Computed values

| crystal | system | functional | remark | result |
|---|---|---|---|---|
| a-SiO2 with an OH site density of 4.1 sites/nm² | reaction AcOH → OAc* + H* (by O-H scission, opening one of the surface's Si-O bonds; AcOH = acetic acid), 1.45 nm² periodic slab model | optB88-vdW//r2SCAN+rVV10 | r2SCAN+rVV10 missed its lab check on barriers; a lower path may exist; one patch of a glass that a learned potential made; the slab has a lower form | activation barrier (from the adsorbed state) 1.49 eV; transition-state energy (relative to the separated reactants) 0.30 eV |
| Si(111) terminated with one H per outermost Si atom | etch step (*Si)2SiCl2 → the surface without it + SiCl2(g) (SiCl2 leaving; once the site has reacted with 1 HCl), in-plane supercell area: 1.15 nm2 | rev-vdW-DF2//r2SCAN+rVV10 | r2SCAN+rVV10 missed its lab check on barriers; the saddle may be that of another motion | activation barrier 2.34 eV; reverse barrier (from the adsorbed products) 0.12 eV; overall barrier (largest rise from any state to a later one, desorption included) 2.69 eV |